{"compound": "ordered Ta0.75Nb0.25As", "space_group": "#5", "method": "LDA", "remark": "doubtful: it includes the strain energy of another functional's geometry", "formation enthalpy [eV/atom]": -0.65}
{"compound": "CaCu2Zn3", "space_group": "#191", "method": "HSE06", "remark": "doubtful: it includes the strain energy of another functional's geometry", "formation enthalpy [eV/atom]": -0.19}
{"compound": "CdIn2SiO6", "space_group": "R3", "system": "+0.75% biaxial strain in the (0001) plane", "method": "PET-OMAD-S (machine-learned potential)", "strain energy [meV/atom]": 1.326, "half-trace of the in-plane stress tensor (compression negative) [GPa]": 2.409}
{"compound": "3R-AgGaO2", "system": "+1.5% uniaxial strain along [1-100]", "lab value": "unstrained AgGaO2 (α, delafossite, R-3m): band gap = 2.38 eV", "method": "PBEsol", "computed VBM–CBM gap [eV]": 0.63}